Calculated properties

crystal, symmetry, case, functional, result
NbZrSc6, Pmm2, -, DFT (r2SCAN), crystallographic density D_x 4.058 g cm⁻³; average nearest-neighbor distance ⟨d_NN⟩ 3.124 Å; a-axis lattice constant 5.078 Å; unit cell dimension b 6.478 Å; unit-cell edge length c 5.645 Å; average Nb-site bond length (12 nearest neighbors) 3.177 Å
Ni3CoSi4, R3, +3% biaxial strain in the (11-20) plane, DFT (r2SCAN), DOS near E_F (about ±0.2 eV) 0.278 states/eV per atom; strain energy 19.61 meV/atom; average in-plane stress (σ_xx + σ_yy)/2 (tensile > 0) 9.220 GPa